DFT results

Compound, System, Method, Remark, Result
w-AlN, "pair made of gallium on the aluminum site and titanium on the aluminum site, charge +1", r²SCAN, "such values missed their lab check, which had only other elements", "defect-induced change in the 2p binding energy of one aluminum atom 3.9 Å from the center of the defect (initial-state model, relative to the perfect crystal) 0.57 eV; defect-induced change in the 2p binding energy of one aluminum atom 4.1 Å from the center of the defect (initial-state model, relative to the perfect crystal) 0.31 eV; initial-state Al 2p core-level binding energy shift relative to the pristine crystal, averaged over 2 atoms at 4.5 Å from the defect center (lower value of 2 inequivalent site types at that distance) 0.30 eV; mean Al 2p BE shift vs. defect-free bulk in the initial-state approximation (2 atoms 4.5 Å from the defect centre, higher-valued of 2 groups at this distance) 0.56 eV"
corundum (Al2O3), "pair made of gallium on the aluminum site and magnesium on the aluminum site, charge -1", r²SCAN, "such values missed their lab check, which had only other elements", "defect-induced change in the 2p binding energy of one aluminum atom 2.7 Å from the center of the defect (initial-state model, relative to the perfect crystal) -0.58 eV; defect-induced change in the 2p binding energy of one aluminum atom 2.8 Å from the center of the defect (initial-state model, relative to the perfect crystal) -0.50 eV; initial-state Al 2p core-level binding-energy shift relative to the perfect crystal, averaged over 2 atoms 3.6 Å from the defect center -0.46 eV"